formula	case	functional	remark	Fermi level above the conduction band edge (undoped host with as many electrons in rigid bands) [eV]	density of states at the Fermi level (undoped host with as many electrons in rigid bands) [per eV per cm³]
Sn-doped GaN (P63mc, 2.08% of Ga sites substituted, 9.2×10²⁰ cm⁻³)	periodically repeated neutral dopants, lattice constants fixed at the undoped r2SCAN values, no SOC	HSE06 on r2SCAN geometries	not checked against measurements	1.159	1.6e+21